We ran DD-RSH-CAM on trigonal SnZn4SiO8 in #156 and found that its computed E_g^dir is 4.535 eV.
We ran PBEsol+DMFT on orthorhombic CuSrO2 ([010] axis strained by +2%, remaining dimensions unchanged) and found that its max. long-lived d moment (PM state) is 0.932 μ_B and its largest instantaneous d-shell moment m_inst is 0.974 μ_B.
When rutile hafnia is calculated with MACE-MPA-0 (machine-learned potential), the elastic constant C44 is 108.3 GPa and the Poisson's ratio (Voigt–Reuss–Hill average) is 0.289. When HfO2 (phase not stated) is measured, the Poisson's ratio is 0.25 (bulk value).
When γ-In4Cu9 (pressurized to 5 GPa) is calculated with MN12-SX, the computed bandgap is 0.00 eV.
We ran r²SCAN on rhombohedral TaLa2MgO6 in #148 (ε_biax = -1% in the (11-20) plane) and found that its mean density of states in a window of roughly ±0.2 eV centred on E_F is 0.396 states/eV per atom, its strain energy is 2.421 meV per atom and its average in-plane stress (σ_xx + σ_yy)/2 (tensile > 0) is -2.981 GPa.
We ran SCAN on trigonal AlIn5P5As in #156 and found that its effective mass of electrons is 0.08 m_e.
When orthorhombic AlTiO3 in #62 is calculated with r²SCAN, the mean density of states in a window of roughly ±0.4 eV centred on E_F is 0.225 states/eV per atom, the spin polarization P close to the Fermi level is 99.93 % and the largest local magnetic moment (spin contribution) is 0.923 μ_B.
We ran r2SCAN+rVV10 on tetragonal Al5Co2Ta in #139 (pressurized to 1.5 GPa) and found that its V/N is 13.3 Å³ per atom.
We ran MACE-MPA-0 (machine-learned potential) on trigonal Cu2Fe3 in #164 and found that its bulk modulus B is 128 GPa.
We ran HSE06+D3(BJ) on orthorhombic NbMoS4 in #59 (remark: doubtful: it includes the strain energy of another functional's geometry) and found that its formation energy from the elements is -1.14 eV/atom.
We ran vdW-DF3-opt2 on trigonal Zn2Cd2SeTe3 in #156 and found that its V/N is 30.4 Å³ per atom.
When trigonal GaIn7Sb5As3 in #156 is calculated with SOGGA, the formation energy from the elements is -0.03 eV/atom.